DFT results

We ran r²SCAN on the (010) facet of K₄GaAl₂Si₃O₁₂Br in Cc and found that its surface energy per unit area is 0.86 J/m^2. We ran r²SCAN on the (100) surface of Ti4Ga5Al in P4/m and found that its surface energy per unit area is 1.69 J/m^2.